## wurtzite GaN (P63mc), Be on Ga's site next to Fe on Ga's site, charge -1, spin 5/2, about C1 symmetry, nucleus: Ga with 4 N at 1.93 to 1.97 Å, 3.12 Å from the atom with the most spin, mean of 2 alike
r²SCAN on HSE06 geometries results
C$_{Q}$(⁶⁹Ga): -7.94 MHz
atomic spin population (Voronoi partitioning): 0.013 electrons

## beta-Ga$_{2}$O$_{3}$, substitutional beryllium on the gallium site adjacent to substitutional sulfur on the oxygen site, charge 0, spin 1/2, on the Ga site with 4 O at a mean 1.84 Å and the O site with 3 Ga at a mean 1.91 Å, about Cs symmetry, nucleus: Ga with 5 O at 1.93 to 2.11 Å and 1 S at 2.32 Å, 2.32 Å from the atom with the most spin, mean of 2 alike
DD-PBE0 on HSE06 geometries results
remark: this charge is never the stable one
C$_{Q}$(⁶⁹Ga): -7.87 MHz
atomic spin population (Voronoi partitioning): -0.002 electrons